Relaxed structures from a DFT study of H2 adsorbed on α-cristobalite SiO2(101) with 4.9 F per nm²

They can include metastable forms and reference structures, such as a clean host or a free molecule. Learned potentials proposed many of the starting structures, and made any amorphous part.

A slab (F8H10O56Si32), relaxed in r2SCAN+rVV10 with the first 40 atoms held:
106
Lattice="12.8567 0 0 -2.0524 12.6918 0 0 0 25" pbc="T T F"
H 7.08 2.814 5
H 3.353 5.987 5
H -0.375 9.16 5
H 8.755 12.333 5
H 1.73 0.184 5.474
H 10.859 3.357 5.474
H 7.132 6.53 5.474
H 3.405 9.703 5.474
O 5.86 1.102 6.332
O 2.133 4.275 6.332
O 11.262 7.448 6.332
O 7.535 10.621 6.332
Si 6.589 2.542 6.355
Si 2.862 5.715 6.355
Si -0.866 8.888 6.355
Si 8.264 12.061 6.355
Si 2.254 0.294 6.843
O 9.267 0.518 6.773
Si 11.383 3.467 6.843
O 5.539 3.691 6.773
Si 7.656 6.64 6.843
O 1.812 6.864 6.773
Si 3.929 9.813 6.843
O 10.941 10.037 6.773
O 0 2.816 6.898
O 9.129 5.989 6.898
O 5.402 9.162 6.898
O 1.675 12.335 6.898
Si 5.232 0.017 7.345
O 2.383 1.84 7.29
Si 1.505 3.19 7.345
O 11.512 5.013 7.29
Si 10.634 6.363 7.345
O 7.785 8.186 7.29
Si 6.907 9.536 7.345
O 4.058 11.358 7.29
O 7.806 2.577 7.414
O 4.078 5.75 7.414
O 0.351 8.923 7.414
O 9.48 12.096 7.414
Si 9.104 1.718 7.845
Si 5.376 4.892 7.845
Si 1.649 8.064 7.845
Si 10.778 11.237 7.845
O 10.408 2.673 7.866
O 6.68 5.846 7.865
O 2.953 9.019 7.865
O -0.774 12.192 7.865
O 5.264 0.646 8.833
O 1.538 3.82 8.833
O 10.665 6.992 8.834
O 6.937 10.167 8.833
O 8.902 1.125 9.331
O 5.174 4.298 9.33
O 1.448 7.47 9.331
O 10.578 10.643 9.33
Si 4.712 0.371 10.323
O 0.246 2.108 10.318
Si 0.985 3.544 10.323
O 9.375 5.276 10.318
Si 10.113 6.714 10.323
O 5.643 8.452 10.314
Si 6.383 9.889 10.322
O 1.917 11.628 10.319
O 3.668 1.528 10.734
O -0.06 4.701 10.735
O 9.067 7.87 10.735
O 5.336 11.042 10.737
Si 9.515 1.274 10.82
Si 5.788 4.451 10.819
Si 2.059 7.623 10.82
Si -1.668 10.795 10.82
O 10.988 0.618 10.881
O 7.258 3.792 10.882
O 3.53 6.962 10.887
O -0.197 10.135 10.887
O 9.655 2.826 11.244
O 5.931 6.004 11.236
O 2.204 9.177 11.236
O -1.522 12.348 11.237
Si 12.494 0.992 11.306
Si 8.765 4.163 11.31
Si 5.037 7.338 11.306
Si 1.311 10.511 11.307
O 5.928 0.411 11.382
O 2.2 3.583 11.385
O 11.328 6.755 11.384
O 7.599 9.925 11.383
O 8.539 0.49 11.831
Si 3.505 2.734 11.795
O 4.807 3.677 11.833
Si -0.224 5.907 11.797
O 1.077 6.851 11.833
Si 8.904 9.077 11.795
O 10.205 10.021 11.831
Si 5.178 12.251 11.798
F 12.527 1.558 12.772
F 8.8 4.736 12.773
F 5.074 7.907 12.771
F 1.346 11.077 12.773
F 3.303 2.147 13.233
F -0.431 5.319 13.233
F 8.697 8.492 13.233
F 4.968 11.666 13.236
H 6.612 2.394 13.658
H 7.272 2.249 13.967

A slab (F8H10O56Si32), relaxed in r2SCAN+rVV10 with the first 40 atoms held:
106
Lattice="12.8567 0 0 -2.0524 12.6918 0 0 0 25" pbc="T T F"
H 7.08 2.814 5
H 3.353 5.987 5
H -0.375 9.16 5
H 8.755 12.333 5
H 1.73 0.184 5.474
H 10.859 3.357 5.474
H 7.132 6.53 5.474
H 3.405 9.703 5.474
O 5.86 1.102 6.332
O 2.133 4.275 6.332
O 11.262 7.448 6.332
O 7.535 10.621 6.332
Si 6.589 2.542 6.355
Si 2.862 5.715 6.355
Si -0.866 8.888 6.355
Si 8.264 12.061 6.355
Si 2.254 0.294 6.843
O 9.267 0.518 6.773
Si 11.383 3.467 6.843
O 5.539 3.691 6.773
Si 7.656 6.64 6.843
O 1.812 6.864 6.773
Si 3.929 9.813 6.843
O 10.941 10.037 6.773
O 0 2.816 6.898
O 9.129 5.989 6.898
O 5.402 9.162 6.898
O 1.675 12.335 6.898
Si 5.232 0.017 7.345
O 2.383 1.84 7.29
Si 1.505 3.19 7.345
O 11.512 5.013 7.29
Si 10.634 6.363 7.345
O 7.785 8.186 7.29
Si 6.907 9.536 7.345
O 4.058 11.358 7.29
O 7.806 2.577 7.414
O 4.078 5.75 7.414
O 0.351 8.923 7.414
O 9.48 12.096 7.414
Si 9.104 1.718 7.845
Si 5.376 4.892 7.845
Si 1.649 8.065 7.845
Si 10.779 11.237 7.846
O 10.407 2.674 7.865
O 6.68 5.846 7.865
O 2.953 9.019 7.865
O -0.775 12.193 7.865
O 5.264 0.648 8.833
O 1.535 3.819 8.834
O 10.663 6.991 8.834
O 6.936 10.164 8.834
O 8.902 1.125 9.331
O 5.174 4.299 9.331
O 1.447 7.472 9.331
O 10.582 10.642 9.331
Si 4.694 0.38 10.318
O 0.205 2.131 10.315
Si 0.966 3.556 10.32
O 9.343 5.298 10.32
Si 10.097 6.727 10.321
O 5.615 8.468 10.316
Si 6.368 9.898 10.32
O 1.889 11.641 10.306
O 3.656 1.547 10.717
O -0.067 4.728 10.718
O 9.059 7.896 10.719
O 5.331 11.066 10.72
Si 9.5 1.288 10.825
Si 5.773 4.46 10.825
Si 2.047 7.636 10.824
Si -1.678 10.811 10.826
O 10.967 0.623 10.912
O 7.241 3.796 10.908
O 3.513 6.969 10.908
O -0.211 10.146 10.919
O 9.647 2.845 11.23
O 5.92 6.016 11.232
O 2.197 9.192 11.228
O -1.53 12.37 11.219
Si 12.478 1.006 11.31
Si 8.751 4.176 11.313
Si 5.024 7.349 11.312
Si 1.303 10.526 11.31
O 5.898 0.41 11.391
O 2.172 3.583 11.391
O 11.303 6.761 11.392
O 7.573 9.931 11.392
O 8.504 0.526 11.834
Si 3.485 2.741 11.791
O 4.779 3.696 11.834
Si -0.24 5.921 11.793
O 1.052 6.877 11.837
Si 8.888 9.092 11.791
O 10.179 10.05 11.832
Si 5.16 12.262 11.793
F 12.536 1.568 12.776
F 8.801 4.739 12.78
F 5.075 7.915 12.777
F 1.374 11.1 12.772
F 3.286 2.137 13.223
F -0.439 5.318 13.225
F 8.693 8.492 13.225
F 4.962 11.661 13.225
H -1.53 11.205 14.284
H -0.993 11.718 14.253

A slab (F8H10O56Si32), relaxed in r2SCAN+rVV10 with the first 40 atoms held:
106
Lattice="12.8567 0 0 -2.0524 12.6918 0 0 0 25" pbc="T T F"
H 7.08 2.814 5
H 3.353 5.987 5
H -0.375 9.16 5
H 8.755 12.333 5
H 1.73 0.184 5.474
H 10.859 3.357 5.474
H 7.132 6.53 5.474
H 3.405 9.703 5.474
O 5.86 1.102 6.332
O 2.133 4.275 6.332
O 11.262 7.448 6.332
O 7.535 10.621 6.332
Si 6.589 2.542 6.355
Si 2.862 5.715 6.355
Si -0.866 8.888 6.355
Si 8.264 12.061 6.355
Si 2.254 0.294 6.843
O 9.267 0.518 6.773
Si 11.383 3.467 6.843
O 5.539 3.691 6.773
Si 7.656 6.64 6.843
O 1.812 6.864 6.773
Si 3.929 9.813 6.843
O 10.941 10.037 6.773
O 0 2.816 6.898
O 9.129 5.989 6.898
O 5.402 9.162 6.898
O 1.675 12.335 6.898
Si 5.232 0.017 7.345
O 2.383 1.84 7.29
Si 1.505 3.19 7.345
O 11.512 5.013 7.29
Si 10.634 6.363 7.345
O 7.785 8.186 7.29
Si 6.907 9.536 7.345
O 4.058 11.358 7.29
O 7.806 2.577 7.414
O 4.078 5.75 7.414
O 0.351 8.923 7.414
O 9.48 12.096 7.414
Si 9.104 1.718 7.845
Si 5.376 4.892 7.845
Si 1.649 8.064 7.845
Si 10.778 11.237 7.845
O 10.408 2.673 7.866
O 6.68 5.846 7.865
O 2.953 9.019 7.865
O -0.775 12.192 7.865
O 5.262 0.647 8.833
O 1.537 3.82 8.833
O 10.667 6.993 8.833
O 6.938 10.165 8.834
O 8.903 1.123 9.33
O 5.174 4.298 9.331
O 1.447 7.471 9.33
O 10.577 10.643 9.33
Si 4.71 0.369 10.323
O 0.244 2.107 10.318
Si 0.986 3.542 10.323
O 9.378 5.279 10.317
Si 10.116 6.716 10.323
O 5.651 8.448 10.318
Si 6.387 9.886 10.324
O 1.918 11.624 10.313
O 3.662 1.521 10.738
O -0.059 4.699 10.735
O 9.07 7.872 10.736
O 5.34 11.041 10.736
Si 9.515 1.274 10.82
Si 5.789 4.446 10.819
Si 2.062 7.623 10.818
Si -1.667 10.795 10.82
O 10.986 0.615 10.885
O 7.262 3.79 10.879
O 3.532 6.964 10.88
O -0.196 10.134 10.885
O 9.66 2.828 11.237
O 5.929 5.998 11.244
O 2.205 9.176 11.237
O -1.522 12.348 11.236
Si 12.494 0.991 11.307
Si 8.768 4.163 11.305
Si 5.039 7.335 11.309
Si 1.311 10.51 11.305
O 5.926 0.406 11.382
O 2.202 3.582 11.382
O 11.331 6.755 11.384
O 7.603 9.927 11.384
O 8.532 0.5 11.831
Si 3.504 2.731 11.799
O 4.814 3.662 11.83
Si -0.222 5.906 11.796
O 1.081 6.848 11.832
Si 8.907 9.078 11.797
O 10.208 10.021 11.833
Si 5.178 12.249 11.796
F 12.528 1.557 12.772
F 8.8 4.729 12.771
F 5.073 7.907 12.772
F 1.347 11.079 12.77
F 3.294 2.147 13.236
F -0.424 5.32 13.234
F 8.699 8.492 13.234
F 4.971 11.664 13.234
H 2.879 5.555 13.676
H 3.543 5.413 13.98
